{"formula": "dissociative electron ionisation of isolated CoH(CO)4 (products: CoH(CO)3, CO⁺, 2 e⁻)", "xc": "PBE0-D3(BJ)//ωB97X-D3(BJ)", "remark": "not checked against measurements", "thermodynamic threshold (T = 0 K) [eV]": 15.52}
{"formula": "a-Ta2O5 (4.7 OH/nm²)", "case": "bis(ethylcyclopentadienyl)ruthenium adsorbed on a full inhibitor layer of butanethiol (bound by BuSH + OH* → C4H9S* + H2O; 3.1 per nm²), 1.27 nm² supercell", "xc": "transition-state theory on rev-vdW-DF2//r²SCAN+rVV10", "remark": "not checked against measurements; one patch of a glass that a learned potential made; the slab has a lower form; with estimated vibrations", "Arrhenius activation energy for molecular desorption (250 °C) [eV]": 0.60, "log10(k_des/s⁻¹) for molecular desorption at 150 °C": 11.1, "log10(k_des/s⁻¹) for molecular desorption at 250 °C": 12.5}
{"formula": "isolated system of one neutral sulfur atom and one neutral cobalt atom", "case": "ΔE = E_pair − ΣE_atom, lowest electronic state identified", "xc": "scalar-relativistic MP2", "remark": "not checked against measurements; less sure, as one determinant describes the pair poorly", "energy relative to the separated atoms at R = 0.35 Å [eV]": 2293.6, "energy relative to the separated atoms at R = 1.8 Å [eV]": -2.109}
{"formula": "aluminium nitride", "case": "Ar interstitial", "xc": "HSE06", "Ar–Al nearest-neighbour bond length for charge +2 [angstrom]": 2.25, "Ar–N nearest-neighbour bond length for charge +1 [angstrom]": 2.03, "Ar–Al nearest-neighbour bond length for charge 0 [angstrom]": 2.07}
{"formula": "a-SiO2 (4.1 OH/nm²)", "case": "reaction [C4H7O2]* + HfCp(NMe2)3 → NMe2* + [C4H7O2]Hf(C5H5)(NMe2)2 (HfCp(NMe2)3 = (cyclopentadienyl)tris(dimethylamido)hafnium) at a full inhibitor layer of butanoic acid (bound by nPrCOOH + OH* → C4H7O2* + H2O; 3.4 per nm²), 1.45 nm² supercell, gas pressure 10 Pa", "xc": "transition-state theory on ωB97M-V//r²SCAN+rVV10", "remark": "not checked against measurements; from a constrained structure, not a true saddle; one patch of a glass that a learned potential made; the slab has a lower form; with estimated vibrations", "log10 of the site-normalized net reaction rate in s⁻¹ at 150 °C, with competing channels neglected": -18.1, "log10 of the site-normalized net reaction rate in s⁻¹ at 250 °C, with competing channels neglected": -15.6, "log10 of the site-normalized net reaction rate in s⁻¹ at 350 °C, with competing channels neglected": -13.9}
{"formula": "gaseous MoI", "xc": "ωB97M-V//PBE0-D3(BJ)", "spin multiplicity of the lowest-energy spin state": 6}
{"formula": "gas-phase dissociation GaMe(NiPr2) → GaMe + NiPr2", "xc": "PBE0-D3(BJ)//ωB97X-D3(BJ)", "remark": "not checked against measurements", "dissociation energy at 0 K [eV]": 1.47}
{"formula": "(10-10) surface of fluorinated wurtzite-type ZnO, 11.9 F atoms/nm²", "case": "reaction Zn(C2H5)* + F* + Zn(C2H5)2(g) → Zn(C2H5)2* + ZnF(C2H5)(g) at a top Zn atom (originally bonded to 4 F and 1 O), 1.34 nm² surface cell", "xc": "ωB97M-V//r²SCAN+rVV10", "remark": "not checked against measurements; a state may be metastable; the surface is metastable, as it has a lower form", "reaction energy for uptake of the ligand [eV]": 0.47}
{"formula": "gas-phase dissociative electron attachment e⁻ + FeCpEt(CO) → FeCp(CO) + C2H5⁻", "xc": "PBE0-D3(BJ)//ωB97X-D3(BJ)", "remark": "not checked against measurements; a ground state's spin is unsure", "thermodynamic threshold (T = 0 K) [eV]": 1.83}
{"formula": "the reaction Ru(cymene)(tmm)(g) + 14 (CH3)2NNH2(g) → Ru(s) + 14 CH3NCH2(g) + 14 HCN(g) + 24 H2(g)", "case": "cymene: p-cymene, tmm: trimethylenemethane", "xc": "CCSD(T) with measured sublimation enthalpies", "ΔH(298 K) of reaction [eV]": 17.08}
{"formula": "isolated slab with 6 metal-atom layers built from bulk antipolar Pbca ZrO2 in the (100) orientation", "case": "H2O adsorbed on both surfaces at 3 per 27 Å² each, indexed to lattice parameters 10.1, 5.3 and 5.1 Å", "xc": "r²SCAN+rVV10", "remark": "not checked against measurements", "average Bader charge per cation in cation layer 1 from each surface, both sides averaged [e]": 2.69, "average Bader charge per cation in cation layer 2 from each surface, both sides averaged [e]": 2.68, "average Bader charge per cation in cation layer 3 from each surface, both sides averaged [e]": 2.68}
{"formula": "an N vacancy near the interface of Si2N2O on Si(001)", "case": "4.3 Å into the amorphous Si2N2O from interface 1, total charge +1, reaction: among the atoms of the N vacancy + H2, a step that breaks Si-Si and H-H and forms N-Si, Si-H, Si-H and Si-H", "xc": "HISS", "remark": "one path at one site in one model; a more direct path may be much lower; the H2 is bound to the site; not checked against measurements", "forward barrier height [eV]": 0.14, "E_a,rev [eV]": 1.23}
{"formula": "4-atom Ti cluster on bare TiN(111), ending in Ti", "case": "lowest-energy structure lying parallel to the surface", "xc": "PBEsol", "remark": "includes a change of the slab's own moment; the slab's magnetism may be an artefact", "shortest Ti-Ti internuclear distance in the cluster [angstrom]": 2.70, "shortest interatomic distance to Ti in the surface [angstrom]": 2.63, "sum of the Hirshfeld spin moments of the cluster atoms [Bohr magnetons]": 1.0, "adhesion energy of the cluster to the support, without cluster relaxation energy (positive = attractive) [eV]": 13.29}
{"formula": "amorphous Rh65B35", "case": "melt-quenched", "xc": "r²SCAN on PBEsol geometries", "remark": "not fully relaxed; a learned potential made the glass", "electronic DOS N(ε_F) per atom [states/(eV atom)]": 0.77}
{"formula": "free-standing (01-11) film of 6 cation layers cut from hexagonal (P-3m1) La2O3", "case": "indexed on a 3.9 × 3.9 × 6.1 Å cell, 2×1 cell, with 1 × (O replaced by 2 F) on each face per 55 Å² cell", "xc": "r²SCAN+rVV10", "remark": "not checked against measurements", "mean effective coordination number CN_eff for cation plane 1 from the top surface and its counterpart from the bottom surface": 5.5, "mean effective coordination number CN_eff for cation plane 2 from the top surface and its counterpart from the bottom surface": 6.0, "mean effective coordination number CN_eff for cation plane 3 from the top surface and its counterpart from the bottom surface": 5.9}
{"formula": "isolated system of one neutral helium atom and one neutral rubidium atom", "case": "energies in the center-of-mass system, collision at zero impact parameter, lowest state found", "xc": "scalar-relativistic MP2", "remark": "not checked against measurements", "minimum interatomic separation R_min in a collision at 1 eV [angstrom]": 1.967, "minimum interatomic separation R_min in a collision at 3 eV [angstrom]": 1.644, "minimum interatomic separation R_min in a collision at 10 eV [angstrom]": 1.292, "minimum interatomic separation R_min in a collision at 30 eV [angstrom]": 0.955, "minimum interatomic separation R_min in a collision at 100 eV [angstrom]": 0.642, "minimum interatomic separation R_min in a collision at 300 eV [angstrom]": 0.4295}
{"formula": "reaction Rh(C2H4)2(acac)* → Rh(CH3C(O)CHC(CH2)O)(C2H4)2* + H* on Rh(211)", "case": "acac: acetylacetonate", "xc": "optB88-vdW//rev-vdW-DF2", "remark": "the same calculation in rev-vdW-DF2 missed its lab check", "intrinsic activation energy of the surface step, from the adsorbed reactant [eV]": 0.42, "transition-state energy relative to the gas-phase reactant [eV]": -2.34}
{"formula": "substitutional Mn on the W site next to S vacancy in freestanding 2H-WS2 monolayer", "xc": "rev-vdW-DF2", "remark": "its spin or shape changed in this method; not checked against measurements", "formation energy when neutral (from α-Mn, bcc W and α-S) [eV]": 3.84}
{"formula": "Si(001)-(2×1) with spectator H adatoms and a single Sb atom in the closest equivalent top-layer site without a direct bond to the reaction site", "case": "reaction Si2H6(g) → SiH3* + SiH3* (dissociative adsorption) at the two atoms of one dimer (bare Si and bare Si), no H bonded to Sb, surface unit cell of 2.36 nm²", "xc": "r²SCAN+rVV10", "remark": "this method missed its lab check on barriers", "E_a (relative to the adsorbed state) [eV]": 0.53, "apparent barrier referenced to separated reactants [eV]": 0.04, "E_a,rev [eV]": 2.74, "overall energy barrier (largest rise from any state to a later one) [eV]": 0.53}
{"formula": "a-InGaO (In:Ga = 1:1)", "case": "Ga atom (neighbours O at 1.82, 1.88, 1.94, 2.00 and 2.01 Å; nearest metal Ga at 2.99 Å; 2.38 Å from the defect) at interstitial H (charge +1; as a hydroxyl; nearest metals Ga at 2.4 Å, Ga at 2.5 Å, In at 2.5 Å, In at 2.6 Å and Ga at 3.1 Å)", "xc": "HSE06 ΔSCF on r²SCAN geometries", "remark": "not checked against measurements; a learned potential made the glass; without the cell's charged background, about 0.2 eV higher per unit of positive charge", "XPS chemical shift ΔE_b of the Ga 2p level relative to its mean in the defect-free film [eV]": 0.10}
{"formula": "amorphous Si3N4 film surface with NH2 and NH site densities of 4.3 and 4.3 nm⁻², respectively", "case": "reaction N-H* + HfCl4 → N-HfCl3* + HCl at a full inhibitor layer of butyltrihydroxysilane (bound by Si(nBu)(OH)3 + NH2* → SiC4H11O3* + NH3; 3.4 per nm²), less one molecule per cell,, 1.16 nm² supercell", "xc": "HSE06-D3(BJ)//r²SCAN+rVV10", "remark": "not checked against measurements; an unconfirmed saddle; its edge-sharing tetrahedra may be unusually reactive; one patch of a glass that a learned potential made; the reference layer relaxed to a lower form; the slab has a lower form", "transition-state energy referenced to the reactants at infinite separation [eV]": -0.04, "activation energy E_a referenced to the adsorbed state [eV]": 1.85, "inhibitor-induced shift in transition-state energy (inhibited minus uninhibited surface, each at its best site) [eV]": 1.46}
{"formula": "gaseous AlH(AsH3)", "case": "name: (arsine)hydridoaluminium", "xc": "ωB97M-V//ωB97X-D3(BJ)", "remark": "the neutral has a lower form", "cation relaxation energy (E_relaxed − E_neutral geometry) [eV]": -0.41, "ΔE_relax of the anion (neutral geometry → rearranged minimum) [eV]": -1.87}
{"formula": "electron-induced heterolysis Y(NH2)2 → Y(NH2)⁺ + NH2⁻ in the gas phase", "xc": "ωB97M-V//ωB97X-D3(BJ)", "remark": "not checked against measurements", "thermodynamic threshold (T = 0 K) [eV]": 8.99}
{"formula": "intermediate (IM) formed from SiH2Cl2 and SiH2 en route to the insertion product SiH3SiHCl2 in the gas phase", "case": "singlet state, off-pathway, with both old and new bonds present", "xc": "r²SCAN-D4//ωB97X-D3(BJ)", "remark": "not checked against measurements", "H(298 K) − ΣH(free reactants, 298 K) [kJ mol⁻¹]": -106.8}
{"formula": "HfI4 + Si2H6 → HfHI3 + SiH3SiH2I (gas-phase ligand exchange)", "xc": "ωB97X-D3(BJ)", "Δ_rS(298 K, 1 bar) [J/(mol K)]": 37.5, "ZPE contribution to the enthalpy of reaction [kJ mol⁻¹]": -1.8}
{"formula": "gas-phase reaction SiF3(OMe) → SiF3 + OMe", "xc": "a collision-limit estimate on PBE0-D3(BJ)", "remark": "not checked against measurements", "log10 of the upper limit to the high-pressure-limit rate constant (s⁻¹) at 200 °C": -35.7, "log10 of the upper limit to the high-pressure-limit rate constant (s⁻¹) at 300 °C": -26.2, "log10 of the upper limit to the high-pressure-limit rate constant (s⁻¹) at 400 °C": -19.5}
{"formula": "180° (11-20) domain wall in wurtzite AlN containing a V_Al–O_N defect complex", "case": "IDB in the armchair configuration, complex in the -2 charge state occupying (0.333, 0.667, 0) and (-0.333, 0.333, 0) of the nonpolar parent structure, one every 107 Å² of wall, wall moves with no bowing or kinks allowed", "xc": "LDA on r²SCAN+rVV10 geometries", "remark": "not checked against measurements; uncorrected for its images' field, which can attract the wall", "overall migration barrier of the domain wall past the defect in the easier direction [eV]": 2.388, "ΔE_barrier for the DW to pass the defect, overall, harder direction [eV]": 2.461}
{"formula": "a 4-atom Pd cluster on Cu(100)", "case": "lowest form found, unreacted with the surface", "xc": "r²SCAN+rVV10", "remark": "this method missed its lab check; a larger cell may hold a lower, longer shape; this method wrongly makes the bulk metal magnetic", "ΔE per atom relative to bulk metal [eV]": 0.21}
{"formula": "RhCl(CO)2 + BH3 → RhH(CO)2 + BH2Cl (gas-phase ligand exchange)", "xc": "ωB97X-D3(BJ)", "Δ_rS(298 K, 1 bar) [J/(mol K)]": 22.5, "ZPE contribution to the enthalpy of reaction [kJ mol⁻¹]": -0.4}
{"formula": "bare monoclinic HfO2(-111)", "case": "etch step *HfCl + HCl(g) → *HfCl-Cl + H (on 1 O) (HCl splitting its H-Cl bond; once the site has reacted with 1 HCl), 1.31 nm² cell", "xc": "HSE06-D3(BJ)//r²SCAN+rVV10", "remark": "not checked against measurements; a higher saddle may lie on the way; a lower path may exist; other bonds change too; the product isn't quite the equation's; the saddle covers only a later part of the step; the saddle covers only part of the step", "reverse reaction barrier [eV]": 0.28}
{"formula": "isolated system of one neutral aluminum atom and one neutral thallium atom", "case": "ΔE = E_pair − ΣE_atom, lowest electronic state identified", "xc": "scalar-relativistic Hartree-Fock", "remark": "not checked against measurements", "energy relative to the separated atoms at R = 0.6 Å [eV]": 873.9, "energy relative to the separated atoms at R = 0.7 Å [eV]": 526.5, "energy relative to the separated atoms at R = 0.8 Å [eV]": 333.0, "energy relative to the separated atoms at R = 0.9 Å [eV]": 213.3}
{"formula": "RuAl (CsCl structure) Σ3 (111)[1-10] STGB containing Si substituted for Ru", "case": "solute coverage 6.49 atoms/nm²", "xc": "r²SCAN + Landauer transport", "remark": "this method missed its lab check on pure metals' clean boundaries; the functionals differ widely on the added resistance; may not be converged", "solute-induced increase in specific grain boundary resistance [fΩ m²]": 0.22, "resistance–area product (RA) [fΩ m²]": 1.72, "average probability of electron reflection [%]": 70.5, "conductance per area from the Landauer formula [×10¹⁵ S/m²]": 0.4090}